First-principles data

| Crystal | System | Theory | Remark | Result |
|---|---|---|---|---|
| Ga on one N site 4.8 Å below the N-terminated ε-TaN(10-11) surface | - | BEEF-vdW on rescaled rev-vdW-DF2 geometries | the same calculation in rev-vdW-DF2 missed its lab check on pure metals | E_subst(Ga_N), chemical potentials μ_Ga = μ(GaH3, gas) − 3/2 μ(H2) and μ_N = μ(NH3, gas) − 3/2 μ(H2) 5.62 eV |
| Zr_Ti defect 0.2 Å beneath the Si/Ti-terminated (0001) surface of Ti5Si3 | - | r²SCAN+rVV10 on rescaled rev-vdW-DF2 geometries | the same calculation in rev-vdW-DF2 missed its lab check on pure metals; the slab may have a lower magnetic state | formation energy of substitutional Zr on the Ti site (referenced to the elemental solids) -0.13 eV; E_segr from a like site at 5.1 Å depth to this site (negative if exothermic) -0.03 eV |
| Nb-substituted ZrSi2(021) (Si-terminated, one Si → Nb, site depth 5.6 Å) | axes c < a < b, Nb relaxes off the site | r²SCAN+rVV10 on rescaled rev-vdW-DF2 geometries | the same calculation in rev-vdW-DF2 missed its lab check on pure metals | formation energy of substitutional Nb on the Si site (referenced to the elemental solids) 1.65 eV |
| substitutional Ir at a site 1.2 Å below the Cu(110) surface | - | r²SCAN+rVV10 on rescaled rev-vdW-DF2 geometries | the same calculation in rev-vdW-DF2 missed its lab check on pure metals | formation energy of substitutional Ir on the Cu site (referenced to the elemental solids) 0.24 eV; E_segr from a like site at 3.7 Å depth to this site (negative if exothermic) 0.06 eV |
| single Ta_Ti substitutional defect in the first atomic layer of C54-TiSi2(131) with mixed Si/Ti termination | a < b < c setting | r²SCAN+rVV10 on rescaled rev-vdW-DF2 geometries | the same calculation in rev-vdW-DF2 missed its lab check on pure metals | formation energy of substitutional Ta on the Ti site (referenced to the elemental solids) 0.85 eV; E_segr from a like site at 4.6 Å depth to this site (negative if exothermic) 0.68 eV |
| Ir substituting for one Ni atom in the outermost layer of the ferromagnetic Ni(111) surface | - | r²SCAN+rVV10 on rescaled rev-vdW-DF2 geometries | the same calculation in rev-vdW-DF2 missed its lab check on pure metals | incorporation energy of Ir in place of Ni with respect to crystalline Ir and ferromagnetic crystalline Ni 0.01 eV; E_segr from a like site at 4.0 Å depth to this site (negative if exothermic) -0.06 eV |
| Ti-site Nb in amorphous Ti35Al15N50 | sample mean, one value per site | DFT (r2SCAN) | not checked against measurements; a learned potential made the glass | energy of substitution with Nb and Ti chemical potentials taken from the bulk elements 1.29 eV |
| amorphous Zr41Si11N48 with one Zr atom replaced by V | sample mean, one value per site | DFT (r2SCAN) | not checked against measurements; a learned potential made the glass | energy of substitution with V and Zr chemical potentials taken from the bulk elements 1.57 eV |
| Ti-site Ag in amorphous TiB2 | sample mean, one value per site | DFT (r2SCAN) | not checked against measurements; a learned potential made the glass | energy of substitution with Ag and Ti chemical potentials taken from the bulk elements 3.56 eV |
| Mo(111) with one top-layer Mo atom replaced by Rh | - | BEEF-vdW on rescaled rev-vdW-DF2 geometries | the same calculation in rev-vdW-DF2 missed its lab check on pure metals | formation energy of substitutional Rh on the Mo site (referenced to the elemental solids) -0.69 eV; E_segr from a like site at 5.2 Å depth to this site (negative if exothermic) -1.32 eV |
| Pd on W's site in amorphous W50Si20N30 | mean over sites | DFT (r2SCAN) | not checked against measurements; a learned potential made the glass | energy of substitution with Pd and W chemical potentials taken from the bulk elements 0.57 eV |
| Ir-substituted IrSi(011) (Si-terminated, one Si → Ir, site depth 4.5 Å) | indexed with b < a < c | BEEF-vdW on rescaled rev-vdW-DF2 geometries | the same calculation in rev-vdW-DF2 missed its lab check on pure metals; a whole plane shifted sideways, so it may depend on the slab's size | formation energy of substitutional Ir on the Si site (referenced to the elemental solids) 3.19 eV |
| Ta-site Pd in amorphous Ta39Al14N47 | sample mean, one value per site | DFT (r2SCAN) | not checked against measurements; a learned potential made the glass | energy of substitution with Pd and Ta chemical potentials taken from the bulk elements 1.45 eV |
| single Sc-for-Pt substitution 1.0 Å under the terminating Si plane of PtSi(011) | cell edges b₀ < a₀ < c₀, Sc sits off the site in the optimized structure | rev-vdW-DF2 | this method missed its lab check on pure metals | formation energy of substitutional Sc on the Pt site (referenced to the elemental solids) -0.14 eV; E_segr from a like site at 4.0 Å depth to this site (negative if exothermic) -0.45 eV |
| Rh_Si defect 0.6 Å beneath the Co/Si-terminated (100) surface of CoSi | - | RPBE on rescaled rev-vdW-DF2 geometries | the same calculation in rev-vdW-DF2 missed its lab check on pure metals; the clean slab may be magnetic | formation energy of substitutional Rh on the Si site (referenced to the elemental solids) 1.56 eV |
| Ti-site Zn in amorphous Ti38B25N37 | sample mean, one value per site | PBEsol on r²SCAN geometries | not checked against measurements; a learned potential made the glass | energy of substitution with Zn and Ti chemical potentials taken from the bulk elements 3.17 eV |